Computed values

harmonic transition-state theory on RPBE//rev-vdW-DF2 predicts that cleavage of fluorine from surface-bound TiF<sub>3</sub>, with TiF<sub>2</sub> and F both staying adsorbed, on Al<sub>3</sub>Ti(110) terminated by aluminum has a log10 of the forward rate constant in s⁻¹ (200 °C) of 7.1, a log10 of the forward rate constant in s⁻¹ (300 °C) of 8.1, a log10 of the forward rate constant in s⁻¹ (400 °C) of 8.9 and a log10 of the backward rate constant in s⁻¹ (300 °C, per site at unit coverages) of 11.2.
harmonic transition-state theory on rev-vdW-DF2 gives the Al(CH3)2ClI* + TiI3* ⟶ Ti(CH3)I3* + Al(CH3)ClI* step at the Al-terminated γ-TiAl (110) slab (remark: this method missed its lab check on barriers; the saddle is only one stage's, and another may be higher; the barrier may be too low, as DFT didn't follow the whole path; DFT didn't follow the whole path) a log10 of the forward rate constant in s⁻¹ (200 °C, per site at unit coverages) of 3.1, a log10 of the forward rate constant in s⁻¹ (300 °C, per site at unit coverages) of 4.6, a log10 of the forward rate constant in s⁻¹ (400 °C, per site at unit coverages) of 5.7 and a log10 of the backward rate constant in s⁻¹ (300 °C, per site at unit coverages) of 2.4.
harmonic transition-state theory on RPBE//rev-vdW-DF2 predicts that the reaction CH3O* → HCHO* + H* on Si-terminated C54-TiSi2(111) has a log10 of the forward rate constant in s⁻¹ (200 °C) of 0.1, a log10 of the forward rate constant in s⁻¹ (300 °C) of 2.3, a log10 of the forward rate constant in s⁻¹ (400 °C) of 3.8 and a log10 of the backward rate constant in s⁻¹ (300 °C, per site at unit coverages) of 7.1.
harmonic transition-state theory on RPBE//rev-vdW-DF2 gives cyclo[CH(O)CHCHCHCH]_ad + O_ad → cyclo[CCHCH(O)CHCH]_ad + OH_ad on the (321) surface of Mo a log10 of the forward rate constant in s⁻¹ (200 °C, per site at unit coverages) of -2.4, a log10 of the forward rate constant in s⁻¹ (300 °C, per site at unit coverages) of 0.3, a log10 of the forward rate constant in s⁻¹ (400 °C, per site at unit coverages) of 2.2 and a log10 of the backward rate constant in s⁻¹ (300 °C, per site at unit coverages) of 7.1.
harmonic transition-state theory on RPBE//rev-vdW-DF2 gives the reaction C2H4* → CH2CH* + H* on Rh(111) precovered with 4.0 CH per nm² (1.01 nm² cell) a log10 of the forward rate constant in s⁻¹ (200 °C) of 8.7, a log10 of the forward rate constant in s⁻¹ (300 °C) of 9.3, a log10 of the forward rate constant in s⁻¹ (400 °C) of 9.7 and a log10 of the backward rate constant in s⁻¹ (300 °C, per site at unit coverages) of 9.4.
harmonic transition-state theory on RPBE//rev-vdW-DF2 gives the reaction Co(tmeda)(C2H5)Cl* → Co(tmeda)Cl* + C2H5* on Al/Co-terminated CoAl(110) (tmeda: tetramethylethylenediamine) (remark: the program warned about an electronic state; a lower path, on which other bonds change too, may exist; no saddle, as the path falls straight to the products) a log10 of the forward rate constant in s⁻¹ (200 °C) of 11.9, a log10 of the forward rate constant in s⁻¹ (300 °C) of 12.2 and a log10 of the forward rate constant in s⁻¹ (400 °C) of 12.4.
harmonic transition-state theory on r2SCAN+rVV10//rev-vdW-DF2 predicts that the reaction CH<sub>3</sub>CHCHC* → CH<sub>2</sub>CHCHC* + H* on Ru/Si-terminated CsCl-type RuSi(110) (remark: the same calculation in rev-vdW-DF2 missed its lab check on barriers) has a log10 of the forward rate constant in s⁻¹ (200 °C) of 2.9, a log10 of the forward rate constant in s⁻¹ (300 °C) of 4.7, a log10 of the forward rate constant in s⁻¹ (400 °C) of 5.9 and a log10 of the backward rate constant in s⁻¹ (300 °C, per site at unit coverages) of 8.9.
harmonic transition-state theory on optB88-vdW//rev-vdW-DF2 predicts that CH<sub>2</sub>CHC(ads) → CHCHC(ads) + H(ads) on hexagonal MoSi<sub>2</sub>(10-11) (Si termination) (remark: the same calculation in rev-vdW-DF2 missed its lab check on barriers) has a log10 of the forward rate constant in s⁻¹ (200 °C) of 7.0, a log10 of the forward rate constant in s⁻¹ (300 °C) of 8.0, a log10 of the forward rate constant in s⁻¹ (400 °C) of 8.7 and a log10 of the backward rate constant in s⁻¹ (300 °C, per site at unit coverages) of 4.6.